Si vacancy near the interface of nitrided SiO2 on the polar faces of 4H-SiC, 3.2 Å into the 4H-SiC from interface 1, the Si face, (0001), of 4H-SiC against nitrided SiO2, at a site bonded to 4 C by HSE06 (remark: one site in one model; this method missed its lab check) → isotropic C-13 hyperfine coupling of the atom with the most spin at charge state -2 60.0 MHz